DFT results

Formula & Symmetry & System & Theory & Remark & Full width at half maximum of the emission band at 300 K for electron capture at charge 0 [eV] \\
\hline
B$_{2}$BaO$_{6}$Zr & R-3 & potassium incorporated on the barium sublattice (KBa) & r2SCAN with HSE06 band edges & further charges may be stable & 0.80 \\